Formula & Space group & System & Functional & Remark & Result \\
\hline
AlBN$_2$(010) slab & Cm & film thickness 6.8 Å & HSE06@PBE & - & E$_{vac}$ − E$_{VBM}$ 5.46 eV \\
Zn4TeSe2S & P-42m & - & Stillinger-Weber (force field) & - & transverse acoustic velocity v$_T$ in polycrystalline form 2.550 km/s; elastic-constant Debye temperature T$_D$ 296.1 K \\
SnGeS3 & P21/c & sheet, 1 layer & rev-vdW-DF2 & - & E$_{vac}$ − E$_{VBM}$ 5.82 eV \\
Ge(111) slab & - & H-capped slab of thickness 16.4 Å & LDA & - & E$_{vac}$ − E$_{VBM}$ 3.90 eV \\
Al$_2$NP(11$\bar{2}$0) slab & P3m1 & film thickness 5.2 Å & GGA-PBE & - & electron affinity 3.96 eV \\
hexagonal Gd$_2$O$_3$(0001) slab & P$\bar{3}$m1 & film thickness 5.8 Å & GGA-PBE & - & largest atomic spin magnetic moment 6.883 μB \\
TiSe2 & - & neutral Se-on-Ti antisite in a sheet, 36-atom cell & GGA-PBEsol & - & thickness t measured between outermost atomic centres 3.140 angstrom; average outward relaxation of the first-neighbor shell around the defect 0.038 angstrom; maximum host-atom displacement 0.067 angstrom \\
Mo2ReS3Se3 & Cm & sheet, 1 layer & vdW-DF2 & doubtful: the average over energy may be far from the value at the Fermi level itself, and can even change the other way & density of electronic states g(E) within roughly 0.2 eV on either side of the Fermi level 0.525 states/eV per atom \\